According to DFT (PBEsol), CsPbBrCl2 (P4/mmm) (remark: doubtful) has a mean electronic relative permittivity of 4.235 and a long-wavelength refractive index (mean over directions) of 2.058.